First-principles data

PBEsol ΔSCF on r2SCAN+rVV10 geometries predicts that a surface Hf atom (bonded to 6 O, and to N of the adsorbate; 3.2 Å below the adsorbate-free surface's top heavy atom) beside intact adsorbed HNEt2 on amorphous HfO2 with 6.7 OH per nm² (coverage 0.84 per nm²) (remark: its lab check passed, but had no case like this; one small patch, and a learned potential made the glass; less sure for a transition metal in a compound) has a Hf 4f7/2 core-level shift with respect to the substrate line of 0.18 eV.